First-principles data

Ba2O (space group P4/nmm) by DFT (r2SCAN) -> net magnetic moment 0.00 μB/atom
CuNbO3F (space group P-1) by r2SCAN+U -> calculated least direct gap 2.26 eV, calculated band gap with spin-orbit coupling 2.24 eV
bismuth oxysulphide (Bi₂O₂S) (space group No. 139) by r2SCAN+rVV10 -> volume 17.5 Å³/atom
MgGeP2 (space group I-42d) by AMSET without the carriers' screening of phonons (r2SCAN's bands fitted to HSE06's, with spin-orbit coupling) -> share of polar phonons in the pure crystal's scattering of electrons at 900 K 92 %, ratio of the best axis's peak power factor with electrons at 900 K by AMSET to the worst axis's at that doping 1.3, peak power factor with electrons at 900 K by AMSET along the best axis 41.6 μW/(cm K²), conductivity with 10¹⁹ electrons per cm³ at 900 K by AMSET 69 S/cm, mobility with 10¹⁹ electrons per cm³ at 900 K by AMSET 43 cm²/(V s)
Ca4MnO5 (space group C2/m), temperature: 300 by hybrid DFT (HSE06) (remark: without scattering by spins) -> lattice thermal conductivity in its best direction at 300 K by the Boltzmann equation in HSE06 5.62 W/(m K), mean lattice thermal conductivity with one isotope of each element at 300 K by the Boltzmann equation in HSE06 4.59 W/(m K), lattice thermal conductivity along a at 300 K by the Boltzmann equation in HSE06 4.30 W/(m K), lattice thermal conductivity along b at 300 K by the Boltzmann equation in HSE06 5.62 W/(m K), lattice thermal conductivity along c at 300 K by the Boltzmann equation in HSE06 4.03 W/(m K)
MgZn₂Te₃ (space group No. 44) by strained cells' levels (r2SCAN, without spin-orbit coupling) -> electrons' deformation potential 5.7 eV
LaIr₆B₄ (space group No. 191) by DFT (r2SCAN) -> volume 14.4 Å³/atom
CaGa₂GeN₄ (space group No. 121), (110) face by DFT (r2SCAN) -> surface energy 1.58 J/m2
Sc₂Rh₃In (space group No. 164) by DFT (r2SCAN) -> density 8.67 g/cm³, energy above competing phases 8 meV/atom, cohesive energy 5.43 eV/atom, states at Fermi level 0.188 per eV per atom
chalcopyrite copper aluminium disulphide by an optimally tuned hybrid (PBE-based) -> tuned share of exact exchange at short range 25.9 %, spread of the Wannier function that it's tuned on 3.02 Å²
CaTaN2 (space group R-3m) by DFT (r2SCAN) -> net magnetic moment 0.00 μB/atom
LaMoO₄ (space group No. 14), temperature: 300, grain: 20 by Boltzmann equation in the hybrid HSE06 -> mean lattice thermal conductivity at 300 K by the Boltzmann equation in HSE06 2.08 W/(m K), lattice thermal conductivity in its worst direction at 300 K by the Boltzmann equation in HSE06 1.89 W/(m K), ratio of the best direction's lattice thermal conductivity to the worst's at 300 K by the Boltzmann equation in HSE06 1.28, mean width of the phonons, as a share of their frequency, at 300 K by the Boltzmann equation in HSE06 3.22 %, share of the lattice thermal conductivity that is tunnelling between modes at 300 K by the Boltzmann equation in HSE06 21.54 %, mean lattice thermal conductivity in HSE06 at 300 K in grains of 20 nm 1.55 W/(m K)
Sr2Fe2O5 (space group Ima2) by r2SCAN+U+rVV10 -> formation energy -2.42 eV/atom; vs experiment: formation enthalpy -509.6 kcal/mol, or -2.455 eV/atom (298 K)
Y₆In₂N (space group No. 225) by DFT (r2SCAN) -> shear modulus 42 GPa
AlV₃O₉ (space group No. 15) by r2SCAN+U -> net magnetic moment 0.00 μB/atom
calcium hexafluoroplatinate(IV) (CaPtF₆) (space group No. 148) by DFT (r2SCAN) -> net magnetic moment 0.00 μB/atom
MgMn2Si2 (space group I4/mmm) by r2SCAN, with independent particles -> film's extinction coefficient k at 193 nm 2.01, film's refractive index n at 193 nm 1.65
Er₃Ni₂Ga₄ (space group No. 174) by isotropic Eliashberg theory in r2SCAN -> superconducting temperature by isotropic Eliashberg theory in r2SCAN, with any correction for spin-orbit coupling 0.2 K
ordered In₀.₁₂₅Ga₀.₈₇₅Bi (space group No. 216) by r2SCAN+rVV10 -> bulk modulus 44 GPa
Er4O4S3 (space group Amm2) by DFT (r2SCAN) (remark: 4f moments left out) -> net magnetic moment 0.00 μB/atom
MnBrF (space group No. 59) by DFT (r2SCAN) -> formation energy -2.01 eV/atom
Sc₃PbS (space group No. 63) by anisotropic Eliashberg theory in r2SCAN -> superconducting temperature by anisotropic Eliashberg theory in r2SCAN 2.0 K
Ba2Lu2O5 (space group Ima2) by DFT (r2SCAN) -> formation energy -3.35 eV/atom
Cu2MgSiSeS3 (space group Cm) by r2SCAN+rVV10 -> volume 19.1 Å³/atom
Cu₂GaAlSe₂S₂ (space group No. 5) by r2SCAN with the gap of HSE06, with independent particles -> film's extinction coefficient k at 193 nm 1.38, film's refractive index n at 193 nm 2.74
Tb₂IrZn (space group No. 11) by DFT (r2SCAN) -> bulk modulus 87 GPa
chromium monoboride (CrB) (space group No. 63) by r2SCAN, with independent particles -> film's extinction coefficient k at 193 nm 2.23, film's refractive index n at 193 nm 1.85
Rb₄HfS₄ (space group No. 121), (001) face by r2SCAN+rVV10 -> surface energy 0.22 J/m2
SbS (space group No. 164) by optB86b-vdW -> density 5.02 g/cm³, energy above competing phases 53 meV/atom, states at Fermi level 0.07 per eV per atom
YBi₃O₆ (space group No. 148) by DFT (r2SCAN) -> formation energy -1.86 eV/atom
BaDy₂PdO₅ (space group No. 127) by DFT (r2SCAN) -> lattice thermal conductivity in its best direction at 300 K by the Boltzmann equation in r2SCAN 3.86 W/(m K)
Fe₂CuGe₂ (space group No. 62), (201) face by DFT (r2SCAN) -> surface energy 1.39 J/m2